Calculated properties

Crystal; System; Theory; Remark; Free surface segregation energy E_seg (bulk W substitutional reference, most stable site on either fracture surface, exothermic negative) [eV]
Cl-doped Σ5 (310)[001] symmetric tilt grain boundary of bcc W; 0.79 nm² per solute atom; r²SCAN; not checked against measurements; -7.91